Calculations on a Cl atom (in Cl3Ti; bonded to Ti, and to 2 Zn of the surface) of reacted TiCl4 (split into Cl3Ti (on F, O and Zn) and Cl (on Zn)) on fluorinated wurtzite ZnO(10-10) with 11.9 F per nm² (adsorption density 0.75 nm⁻²) with HSE06 ΔSCF on r2SCAN+rVV10 geometries (remark: not checked against measurements; the surface is metastable, as it has a lower form; other products may be lower) yield a Cl 2p3/2 XPS chemical shift referenced to the Cl atom bonded to Ti in the free TiCl4 molecule of 0.11 eV. With r2SCAN ΔSCF on r2SCAN+rVV10 geometries, we obtain for a Cl atom (in Cl2Si; bonded to Si; one of 2 alike) of reacted Si2Cl6 (split into Cl3Si (on Pt), Cl2Si (on Pt) and Cl (on Pt)) on adsorbate-free Pt(111) (adsorption density 0.94 nm⁻²) (remark: not checked against measurements; other products may be lower) a Cl 2p3/2 binding energy shift relative to Cl bonded to Si in gas-phase Si2Cl6 (work function of the adsorbate-free surface added) of -2.00 eV, a Cl 2p3/2 BE shift, initial-state part (adsorbate-free surface WF added, reference: Cl bonded to Si in gas-phase Si2Cl6) of 0.10 eV and an electronic relaxation part of the work-function-corrected chlorine 2p3/2 XPS shift vs. Cl attached to Si in Si2Cl6 vapour (Φ of the adsorbate-free surface added) of -2.10 eV. Calculations on a Cl atom (bonded to Si; one of 2 alike) of intact adsorbed SiHCl3 on amorphous Al2O3 surface with F at an areal density of 7.2 atoms/nm² (adsorption density 0.90 nm⁻²) with r2SCAN ΔSCF on r2SCAN+rVV10 geometries (remark: not checked against measurements; one small patch, and a learned potential made the glass; the surface is metastable, as it has a lower form; at best metastable, as a reacted form is lower) yield a Cl 2p3/2 XPS chemical shift referenced to the Cl atom bonded to Si in the free SiHCl3 molecule of -0.04 eV, a Cl 2p3/2 CLS in the initial-state approximation, relative to Cl bonded to Si in isolated SiHCl3 molecules of 0.79 eV and a final-state term of ΔBE(Cl 2p3/2) vs. gas-phase SiHCl3 (reference Cl bonded to Si) of -0.83 eV. With HSE06 ΔSCF on r2SCAN+rVV10 geometries, we obtain for a Cl atom (in Cl2Mo; bonded to Mo; Cl-Mo 2.27 Å) of the adsorbed product of the step O-H* + (O)2MoCl3* → (O)3MoCl2* + HCl (earlier: MoCl5 binds at O-H and loses Cl as HCl, then the grafted group loses Cl as HCl to another O-H) on amorphous SiO2 with 4.1 OH per nm² (coverage 0.69 per nm²) (remark: not checked against measurements; one small patch, and a learned potential made the glass; the surface is metastable, as it has a lower form; the product may have lower forms) a Cl 2p3/2 XPS chemical shift referenced to the Cl atom bonded to H in the free HCl molecule of -2.51 eV.